Calculated properties

When Pb4Zn2SeTe5 (Pm) (-2.4% biaxial strain in the (010) plane) is calculated with GLLB-SC (remark: doubtful), the average electron effective mass is 0.29 m_0.

We ran PBE on InGaAl2N4 (P3m1) (+2% biaxial strain in the (11-20) plane) and found that its average electron effective mass is 0.21 m_0.

We ran r²SCAN on K₄HI₃ (#123) (remark: doubtful) and found that its average electron effective mass is 0.39 m_0.

When ZrSiC₂ (#8) (at a pressure of 6 GPa) is calculated with LDA (remark: doubtful: the gap is so narrow that the bands may be inverted), the average electron effective mass is 1.93 m_0.

When CdPbSe₂ (#156) (at a pressure of 2 GPa) is calculated with LAK, the average electron effective mass is 0.38 m_0.

We ran PBEsol on Tl₃AsS₃ (#160) ([0001]–[112̄0] shear strain: +4.5%) and found that its average electron effective mass is 0.31 m_0.

When ordered W₀.₂₅Mo₀.₇₅S₁.₅Se₀.₅ (#187) (+0.75% uniaxial strain parallel to [112̄0]) is calculated with PBE+D3(BJ) (remark: doubtful), the average electron effective mass is 0.62 m_0.

When alpha-cristobalite silicon dioxide (#92) (at a pressure of 6 GPa) is calculated with PBE+D3(BJ)-ATM, the average electron effective mass is 0.48 m_0. Experimentally, SiO2 (amorphous) has an electron mass of 0.5 m_e (film, tunnelling effective mass, thermally grown thin oxide, Fowler-Nordheim tunnelling).

When In₂Zn₂CdO₆ (#160) is calculated with r²SCAN, the average electron effective mass is 0.16 m_0.

When ordered Mo₀.₅W₀.₅O₃ (#38) (under biaxial strain of +1.6% in the (001) plane) is calculated with PBE, the average electron effective mass is 0.45 m_0.

We ran PBEsol on MgZn4O5 (I-4) (+2% biaxial strain in the (001) plane, other dimensions held) and found that its average electron effective mass is 0.18 m_0.

When ordered Ge₀.₅Si₂.₅N₄ (#82) (under biaxial strain of -1% in the (110) plane) is calculated with LDA, the average electron effective mass is 0.62 m_0.

We ran PBE on ordered Zn₀.₇₅Hg₀.₂₅Se (#6) and found that its average electron effective mass is 0.07 m_0.

We ran r²SCAN on BaPbO₃ (barium plumbate) (#74) (+1% uniaxial strain parallel to [100]) and found that its average electron effective mass is 0.56 m_0.

When Al₃Ga₂Y₃N₈ (#6) (in the In₃Ga₂Al₃N₈ lattice) is calculated with LDA, the average electron effective mass is 0.32 m_0.

When BaMg2Bi2 (P-3m1) is calculated with PBEsol, the average electron effective mass is 0.05 m_0.

We ran PBEsol on Al₂YScO₆ (#164) (at a pressure of 5 GPa) and found that its average electron effective mass is 0.42 m_0.

When ordered Sn₀.₂₅Si₀.₇₅O₂ (#71) (under biaxial strain of -2% in the (001) plane) is calculated with PBEsol, the average electron effective mass is 0.36 m_0.

When Ge4SSe2Te (Pm) (+1% uniaxial strain along [010]) is calculated with LDA (remark: doubtful), the average electron effective mass is 0.22 m_0.

When Na3NbO8 (I-42m) is calculated with r²SCAN, the average electron effective mass is 2.56 m_0.

When B₄SbAs₂P (#111) is calculated with PBE+D3(BJ) (remark: doubtful), the average electron effective mass is 0.30 m_0.

We ran mBJ on InAlO3 (Cm) and found that its average electron effective mass is 0.38 m_0.

We ran mBJ on Sc₂O₂Se (#139) and found that its average electron effective mass is 8.00 m_0.

When AgSbNCl (#160) is calculated with PBE, the average electron effective mass is 0.32 m_0.